[r²SCAN] tungsten on the gallium site near the interface of a-SiO₂ on a-InGaZnO₄, in the amorphous InGaZnO₄, 0.3 Å away from interface 1 (remark: one site in one model; one charge is only metastable; the glass itself may hold the carrier): transition level above valence band of amorphous InGaZnO4 (+2/+1) = 1.79 eV
[r²SCAN] V_GaH_2 near the interface of amorphous Al₂O₃ on amorphous InGaZnO₄, in the amorphous InGaZnO₄, 2.2 Å away from interface 1 (remark: one site in one model; one charge is only metastable; the glass itself may hold the carrier; includes a wider rearrangement of the stack; the same calculation in HSE06 missed its lab check): transition level above valence band of amorphous InGaZnO4 (+2/+1) = -0.32 eV
[HSE06] germanium on the gallium site with added hydrogen near the interface of a-HfO₂ on a-InGaZnO₄, in the amorphous InGaZnO₄, 2.9 Å away from interface 1 (remark: one site in one model; one charge is only metastable; the glass itself may hold the carrier; includes a wider rearrangement of the stack; this method missed its lab check): transition level above valence band of amorphous InGaZnO4 (+2/+1) = 3.26 eV, transition level above valence band of amorphous InGaZnO4 (+2/0) = 2.86 eV